{"formula": "Al6PtY2", "sg": "P-3m1, no. 164", "xc": "DFT (r2SCAN)", "ε2 at 3 eV excluding the intraband (Drude) term": 15, "ε2 at 5 eV excluding the intraband (Drude) term": 8.5}